Calculations on ZrTa2MoGe2 in Fmm2 with MS-PBEl yield a calculated band gap Eg of 0.00 eV.
Calculations on the CaAu₃Zn₃ (0001) surface in P6₃/m (8.4 Å thin film) with HSE12 yield a calculated band gap Eg of 0.00 eV.
Calculations on Fe4Co2SiGe in P-4m2 with DFT (r2SCAN) yield a calculated band gap Eg of 0.00 eV.
With hybrid DFT (HSE06), we obtain for the Y₂HfGa₂ (100) surface in P4/mbm (14.5 Å thin film) a calculated band gap Eg of 0.00 eV.
With hybrid DFT (HSE06), we obtain for a thin film exposing the (110) face of SrSc₄Zn₅ (approximately 7 Å thick, indexed in the ordered unit cell, with Ca on the outermost Sr sites) a calculated band gap Eg of 0.00 eV.
Calculations on the Sr₃Au₂Ge₂ (001) surface in C2/m (21.7 Å thin film) with DFT (r2SCAN) yield a calculated band gap Eg of 0.00 eV.
Calculations on PdGeSe₃ in C2/m with hybrid DFT (HSE06) yield a calculated band gap Eg of 1.64 eV.
Calculations on the (010) surface of Cd2HgSeTe2 in Cmc21 (7.8 Å film) with HSE12 yield a calculated band gap Eg of 2.15 eV.
With DD-RSH-CAM, we obtain for SrNi₂F₆ in C2/m a calculated band gap Eg of 11.03 eV.
Calculations on the BaSn₂O₃ (001) surface in Imma (15.4 Å thin film) with hybrid DFT (HSE06) yield a calculated band gap Eg of 1.63 eV.
Calculations on Au₂AlGaS₄ in I222 with rev-vdW-DF2 yield a calculated band gap Eg of 1.02 eV.
With revTPSS, we obtain for GaAlN₂ in Pna2₁ a calculated band gap Eg of 2.97 eV.